Calculated properties

r²SCAN+rVV10 predicts that oxygen-deficient ferroelectric o-phase Hf0.5Zr0.5O2 (Pca2_1), uncompensated, O-site vacancy fraction 3.12% ((001) film, in-plane biaxial strain +2%, a single quasi-random Hf16Zr16O62 configuration) has a mean qB(Hf) of 2.72 e, a mean qB(Zr) of 2.56 e and a mean qB(O) of -1.36 e.
r²SCAN+rVV10 gives m-HfO2 (space group P21/c) with uncompensated oxygen vacancies at 1.56% of oxygen sites (epitaxially matched to polar-phase (111) at -2% in-plane biaxial strain, oriented to minimize its own energy, Hf32O63 cell) (remark: the monoclinic phase is strongly distorted) a mean qB(Hf) of 2.69 e and a mean qB(O) of -1.36 e.
r²SCAN+rVV10 predicts that polar orthorhombic (Pca21) HfO2 (clamped to the polar phase's (101) plane at +2% biaxial strain, in its own lowest orientation) has a mean qB(Hf) of 2.74 e and a mean qB(O) of -1.37 e.
r²SCAN+rVV10 gives the polar o-phase of Hf0.5Zr0.5O2 (Pca2₁) ((111) film, in-plane biaxial strain -2%, a single quasi-random Hf16Zr16O64 configuration) a mean qB(Hf) of 2.73 e, a mean qB(Zr) of 2.69 e and a mean qB(O) of -1.35 e.